r2SCAN+rVV10 gives a NbSe3 (001) [P21/m]/CoGa (111) [Pm-3m] stack, coincidence cell 2 a W_sep of 1.94 J m⁻² and a shortest nearest-neighbour distance across the interface of 2.15 Å. r2SCAN+rVV10 gives a Ti2O (0001) [P-3m1]/SrMg2As2 (0001) [P-3m1] stack (remark: this method failed a lab check: work of separation) a W_sep of 1.68 J m⁻². r2SCAN+rVV10 gives I4/mmm Y2BiO2(103) on P-4m2 InGaP2(100) [zincblende (110)] (remark: this method failed a lab check: work of separation) a W_sep of 0.849 J m⁻². r2SCAN+rVV10 gives Fm-3m PtIn2(111) on Fm-3m Cu(111), fit 2 a W_sep of 2.14 J m⁻², a shortest nearest-neighbour distance across the interface of 2.47 Å and a contact potential difference (CPD) of -0.700 eV. r2SCAN+rVV10 predicts that an AuSn4 (110) [Ccce]/ZrGeO4 (112) [I41/a] stack (remark: this method failed a lab check: work of separation) has a W_sep of 1.25 J m⁻². r2SCAN+rVV10 predicts that Fm-3m Ir(110) on R-3m HgIn(11-20), fit 4 has a W_sep of 3.49 J m⁻², a shortest nearest-neighbour distance across the interface of 2.67 Å and a contact potential difference (CPD) of 0.911 eV. r2SCAN+rVV10 predicts that a CdTe (110) [F-43m]/Sr4As2O (001) [I4/mmm] stack has a W_sep of 0.490 J m⁻², a shortest nearest-neighbour distance across the interface of 2.73 Å and an interface dipole potential step ΔV of 1.35 eV. r2SCAN+rVV10 predicts that a TaNi2 (112) [I4/mmm]/Al2O3 (100) [C2/m] stack (remark: this method failed a lab check: work of separation) has a W_sep of 0.910 J m⁻². r2SCAN+rVV10 predicts that a Na (100) [Im-3m]/YPtSb (100) [F-43m] stack (remark: this method failed a lab check: work of separation) has a W_sep of 0.871 J m⁻². r2SCAN+rVV10 predicts that R-3m YOF(0001) on Fm-3m PbS(111) has a W_sep of 0.174 J m⁻², a shortest nearest-neighbour distance across the interface of 2.94 Å and an interface dipole potential step ΔV of -0.0952 eV. r2SCAN+rVV10 predicts that a ScVO4 (100) [I41/amd]/TiO2 (110) [P42/mnm] stack has a W_sep of 1.01 J m⁻², a shortest nearest-neighbour distance across the interface of 2.08 Å and an interface dipole potential step ΔV of -0.0193 eV. r2SCAN+rVV10 predicts that a ZrSi2 (010) [Cmcm]/ZrN (100) [Fm-3m] stack has a W_sep of 2.67 J m⁻², a shortest nearest-neighbour distance across the interface of 2.84 Å and a contact potential difference (CPD) of 3.32 eV. r2SCAN+rVV10 gives a Rh (111)/ZnGa2O4 (001) stack (remark: this method failed a lab check: a work of adhesion's change between two substrates) a W_sep of 1.37 J m⁻², a work of adhesion (lesser of the work of separation and twice the metal surface energy) of 1.37 J m⁻² and a contact angle θ of 119 °. r2SCAN+rVV10 gives a RbO (011) [Immm]/AlP (100) [F-43m] stack a W_sep of 0.576 J m⁻², a shortest nearest-neighbour distance across the interface of 1.76 Å and an interface dipole potential step ΔV of -2.34 eV. r2SCAN+rVV10 gives R-3m RbLaO2(0001) on Fm-3m ZrO2(111) a W_sep of 0.275 J m⁻², a shortest nearest-neighbour distance across the interface of 3.30 Å and an interface dipole potential step ΔV of -1.65 eV. r2SCAN+rVV10 gives I-42d MgGeP2(001) on Pnma Sb2S3(100) a W_sep of 0.743 J m⁻², a shortest nearest-neighbour distance across the interface of 2.12 Å and an interface dipole potential step ΔV of 0.351 eV.